{"formula": "MgBePb₂P₄", "sg": "I4̄", "xc": "MS1", "computed Eg [eV]": 0.60}
{"formula": "barium dioxide", "sg": "Cmcm", "xc": "DFT-HSE06", "computed min. direct gap [eV]": 4.421}